DFT-r2SCAN run on calcium difluoride [No. 225], interstitial helium, in the lowest-energy configuration along its migration path (remark: not checked against measurements) finished: elastic dipole P at charge 0, with Pij = P δij (positive for expansion of the host) = 1.3 eV
DFT-r2SCAN run on zinc-blende InP [F-43m], Sb on In's site, in its lowest form at each charge finished: isotropic elastic dipole in charge state +1 with the Fermi level at the VBM (positive for lattice expansion) = 3.8 eV